Computed values

We ran rev-vdW-DF2 on the reaction Ru(cymene)(tmm)* → Ru(cymene)* + tmm* on Ru(0001) (cymene: p-cymene, tmm: trimethylenemethane) (remark: this method missed its lab check; the path may rise further; only an estimate, as no saddle converged) and found that its forward activation barrier from the adsorbed reactant is 1.33 eV and its apparent activation energy relative to the gas-phase reactant is -0.47 eV.
When the reaction HCOOH* → COOH* + H* on Mo(110) precovered with 10.7 F per nm² (1.12 nm² cell) is calculated with RPBE//rev-vdW-DF2 (remark: the layer rearranges into a higher form than its reference, and a lower one may exist; the layer has a lower arrangement that the search missed; the barrier may be too high, as the path starts above the reactants' lowest state), the forward activation barrier from the adsorbed reactant is 0.41 eV and the reverse reaction barrier with respect to separately adsorbed products is 1.18 eV.